First-principles data

Crystal; Space group; Case; Theory; Electronic density of states near the Fermi level (within about 0.4 eV) [states/eV per atom]; Energy difference ΔE with respect to the unstrained lattice [meV atom⁻¹]; τ_shear [GPa]
ReTiMo2Te8; Pmm2; +3.38% shear strain between [100] and [010]; rVV10; 0.604; 1.701; 0.503